We ran rev-vdW-DF2 on MnGeO2 (Cmc21) ((010) biaxial strain, ε = +1%) and found that its theoretical minimum direct energy gap is 0.769 eV. We ran r2SCAN on a free-standing 2D crystal of Sn2HfS6 (with the lattice vectors of Sn2PtS6) and found that its theoretical minimum direct energy gap is 1.944 eV.